Calculated properties

When KCeSe2 (R-3m) is calculated with r2SCAN+rVV10, the mean electron mass is 15.00 electron masses. We ran r2SCAN meta-GGA on BaAg2CrS4 (I222) and found that its mean electron mass is 2.60 electron masses. When YScV2O8 (I-4m2) is calculated with r2SCAN meta-GGA, the mean electron mass is 1.20 electron masses. We ran r2SCAN meta-GGA on K2Sn(NH2)6 (R-3) and found that its mean electron mass is 0.46 electron masses. When CsCuVCl6 (C2) is calculated with r2SCAN+U+rVV10, the mean electron mass is 12.00 electron masses. When C6H20I4N2O2Pb (P21/c) is calculated with r2SCAN+rVV10, the mean electron mass is 0.34 electron masses. We ran r2SCAN meta-GGA on NaAgCO3 (C2/c) and found that its mean electron mass is 1.80 electron masses. When Ba3Np2O7 (I4/mmm) is calculated with r2SCAN meta-GGA, the mean electron mass is 2.30 electron masses. We ran r2SCAN meta-GGA on LaIrSbO6 (P312) and found that its mean electron mass is 6.90 electron masses. When CrPoBr (P3m1) is calculated with r2SCAN+rVV10, the mean electron mass is 1.00 electron masses. We ran r2SCAN+rVV10 on K3Y3NpSe8 (R-3m) and found that its mean electron mass is 4.20 electron masses. When BaAcFeO4 (I4mm) is calculated with r2SCAN+U, the mean electron mass is 10.00 electron masses.